[RPBE//rev-vdW-DF2] adlayer of cod on Al/Cu-terminated θ-CuAl2(101), 1.88 nm² cell, cod: 1,5-cyclooctadiene (remark: not checked against measurements; lies above a mixture of thinner and denser layers in rev-vdW-DF2): coverage-averaged adsorption energy at 1.1/nm², per adsorbate, negative when stable = 0.51 eV, coverage-averaged adsorption energy at 2.7/nm², per adsorbate, negative when stable = 0.77 eV